* Au (space group Fm-3m), interstitial nitrogen at a coherent (111) twin boundary, with respect to its lowest-energy site in the bulk: r2SCAN (VASP) (remark: not checked against measurements) segregation energy at a site with 4 gold neighbours, 0.5 Å from the fault centre 0.117 eV, segregation energy at a site with 4 gold neighbours, 1.8 Å from the fault centre -0.073 eV, segregation energy at a site with 4 gold neighbours, 3.0 Å from the fault centre -0.025 eV, segregation energy at a site with 4 gold neighbours, 4.2 Å from the fault centre 0.002 eV, segregation energy at a site with 6 gold neighbours, 8.3 Å from the fault centre 0.530 eV
* Al3Sc (space group Pm-3m), substitutional Cu on the Sc sublattice at an anti-phase boundary on (111), displacement vector 1/2[1-10], relative to its bulk site: r2SCAN (VASP) (remark: not checked against measurements; the reference site may not be converged; a lower structure may be missing) segregation energy at a site with 11 aluminum and 1 scandium neighbours, 1.2 Å from the fault centre -0.705 eV, segregation energy at a site with 12 aluminum neighbours, 3.5 Å from the fault centre -0.136 eV, segregation energy at a site with 12 aluminum neighbours, 5.9 Å from the fault centre 0.032 eV, segregation energy at a site with 12 aluminum neighbours, 8.3 Å from the fault centre -0.080 eV
* C (space group Fd-3m), Cu in an interstitial site at the intrinsic (111) stacking fault, charge state +1, relative to its most stable bulk site: r2SCAN (VASP) (remark: not checked against measurements) segregation energy at a site with 10 carbon neighbours, 11.2 Å from the fault centre 0.019 eV